DFT results

| compound | system | functional | remark | result |
|---|---|---|---|---|
| a-SiO2 functionalized with OH at 4.1 groups/nm² | C atom (in a molecule with no bond to the surface; bonded to 3 H and N; one of 6 alike) of intact adsorbed ZrCp(NMe2)3, at a coverage of 0.69/nm² | HSE06 ΔSCF on r²SCAN+rVV10 geometries | not checked against measurements; one small patch, and a learned potential made the glass; the surface is metastable, as it has a lower form; at best metastable, as a reacted form is lower | C 1s binding energy shift with respect to C bound to 3 H and one N in gas-phase CpZr(NMe2)3 0.55 eV |
| Si(100)-(2×1), with one NH2 and one H on each dimer, and every NH2 on the same side of the row | C atom (bonded to H, 2 C and Mg; one of 7 alike) of intact adsorbed MgCp2, coverage 0.85 per nm² | r²SCAN ΔSCF on r²SCAN+rVV10 geometries | not checked against measurements; partly dissociated, with a bond stretched by over 18% | C 1s binding energy shift relative to C bonded to H, 2 C and Mg in gas-phase MgCp2 -2.35 eV; initial-state part of the C 1s shift (relative to C bonded to H, 2 C and Mg in gaseous MgCp2) -1.12 eV; final-state (screening) part of the C 1s shift (relative to C bonded to H, 2 C and Mg in gaseous MgCp2) -1.23 eV |
| clean (0001) surface of ruthenium | C atom (bonded to 2 H and O, and to Ru of the surface) of intact adsorbed HCHO, at a coverage of 0.99/nm² | RPBE ΔSCF on r²SCAN+rVV10 geometries | not checked against measurements | C 1s core-level shift with respect to gaseous HCHO (its C bound to 2 H and O) after addition of the adsorbate-free surface work function -5.37 eV |
| hydroxylated (-111) face of monoclinic-phase HfO2 bearing 2.3 terminal and 2.3 bridging OH groups per square nanometer | C atom (bonded to O and Ru; one of 3 alike) of intact adsorbed tricarbonyl(1,3-cyclohexadiene)ruthenium, at a coverage of 0.76/nm² | HSE06 ΔSCF on r²SCAN+rVV10 geometries | not checked against measurements; less sure, as electrons probably drifted into a level that the hole pulls down | core-level C 1s binding-energy shift (relative to C bonded to O and Ru in gaseous Ru(chd)(CO)3) -0.18 eV |
| clean TiN(100) | C atom (bonded to 2 C, and to Ti of the surface; one of 2 alike) of intact adsorbed 3-hexyne, at a coverage of 0.86/nm² | PBEsol ΔSCF on r²SCAN+rVV10 geometries | not checked against measurements; a bond of the surface opens | core-level C 1s binding-energy shift (relative to C bonded to 2 C in gaseous hexyne, after adding the adsorbate-free surface's work function) -3.72 eV |
| bare Cu(111) | C atom (bonded to 3 H and C; one of 4 alike) of intact adsorbed SiH3(NiPr2), coverage 1.14 per nm² | PBEsol ΔSCF on r²SCAN+rVV10 geometries | not checked against measurements; at best metastable, as a reacted form is lower; the hole is probably overscreened in this small cell | C 1s XPS chemical shift vs. C bonded to 3 H and C in SiH3(NiPr2) vapor with the adsorbate-free substrate's work function added -0.94 eV |
| SiO2 on the {0001} faces of 4H-SiC | C atom (bonded to 1 C at 1.48 Å and 4 Si at 1.70 to 2.06 Å; 2.4 Å from the defect's centre; 4.0 Å into the 4H-SiC from the interface at the C face (000-1) of 4H-SiC) at interstitial C (charge -2; 5.9 Å into the 4H-SiC from the interface at the C face (000-1) of 4H-SiC) in a stack | HSE06 ΔSCF | atoms' shifts narrowly missed their lab check; one small model of the interface; includes a wider rearrangement of the stack; atoms move off their sites | C 1s BE shift vs. the same atom without the defect -2.49 eV |
| clean RuAl(110) | C atom (bonded to 3 H and Pt) of intact adsorbed Pt(MeCp)Me3, at a coverage of 1.00/nm² | PBEsol ΔSCF on r²SCAN+rVV10 geometries | not checked against measurements; partly dissociated, with a bond stretched by over 18%; at best metastable, as a reacted form is lower | C 1s core-level shift with respect to C bound to 3 H and Pt in gaseous Pt(MeCp)Me3 after adding the adsorbate-free surface's work function -0.97 eV |
| sapphire (Al2O3) | carbon-carbon pair (C_{Al}–C_{O}), charge -3, atom: C with 1 C at 1.25 Å and 1 Al at 2.06 Å, part of the defect | PBEsol ΔSCF on r²SCAN geometries | such values missed their lab check; less sure, as charge may have moved towards the hole | C 1s XPS chemical shift vs. C on the Al site (q = +1) -8.88 eV |
| hydroxylated wurtzite ZnO(0001), with 5.6 bridging OH per nm² | C atom (in C3H9Si; bonded to 3 H and Si; one of 3 alike) of reacted SiMe3Cl (split into C3H9Si (on O) and Cl (on Zn)), coverage 0.92 per nm² | PBEsol ΔSCF on r²SCAN+rVV10 geometries | not checked against measurements; the slab has an unscreened polarization field; other products may be lower | ΔEB(C 1s) relative to C bound to one Si and 3 H in gaseous (CH3)3SiCl -2.83 eV |
| O-covered Ir(111) (0.25 ML, fcc sites, 2×2) | C atom (bonded to H and 2 C, and to Ir of the surface; C-C 1.42 to 1.49 Å, C-surface Ir 2.23 Å) of intact adsorbed pyrrole, at a coverage of 0.98/nm² | r²SCAN ΔSCF on r²SCAN+rVV10 geometries | not checked against measurements; a bond of the surface opens | core-level C 1s binding-energy shift (relative to C bonded to H and 2 C in gaseous pyrrole, after adding the adsorbate-free surface's work function) 0.04 eV; initial-state part of the C 1s shift (relative to C bonded to H and 2 C in gaseous pyrrole, after adding the adsorbate-free surface's work function) 3.14 eV; final-state (screening) part of the C 1s shift (relative to C bonded to H and 2 C in gaseous pyrrole, after adding the adsorbate-free surface's work function) -3.10 eV |
| clean (110) surface of tungsten | C atom (bonded to H and 2 C) of intact adsorbed RuCp2, at a coverage of 0.88/nm² | r²SCAN ΔSCF on r²SCAN+rVV10 geometries | not checked against measurements; partly dissociated, with a bond stretched by over 18% | C 1s XPS chemical shift vs. C bonded to H, 2 C and Ru in RuCp2 vapor with the work function of the adsorbate-free surface added -0.94 eV; initial-state part of the C 1s shift (relative to C bonded to H, 2 C and Ru in gaseous RuCp2, after adding the adsorbate-free surface's work function) 2.08 eV; final-state (screening) part of the C 1s shift (relative to C bonded to H, 2 C and Ru in gaseous RuCp2, after adding the adsorbate-free surface's work function) -3.02 eV |